crystal & symmetry & method & result \\
\hline
In4As3Sb & #156 & PET-OMat-S (machine-learned potential) & elastic constant C44 16.40 GPa \\
NbCuO3 & #167 & SevenNet-l3i5 (machine-learned potential) & elastic constant C44 57.14 GPa; highest zone-centre vibration of the computed cell 734.1 cm⁻¹; Poisson's ratio (Hill average) 0.384; longitudinal speed of sound in a polycrystal 6.708 km/s; transverse speed of sound in a polycrystal 2.908 km/s; elastic Debye temperature 433.9 K \\